When perovskite BaTiO3 with 2 Ca for Ba in 8 formula units (one quasi-random cell, stress-free) is calculated with DFT (PBEsol) (remark: not checked against measurements; the perovskite cell's tilts and polarity may come from its cation order), the energy relative to 0.75 perovskite BaTiO3 + 0.25 perovskite CaTiO3 is 94.7 meV per formula unit.